When PdSb2O4 (P4/ncc) is calculated with DFT (r2SCAN), the avg. Bader charge (Pd) is 0.90 e, the avg. Bader charge (Sb) is 1.93 e and the avg. Bader charge (O) is -1.19 e.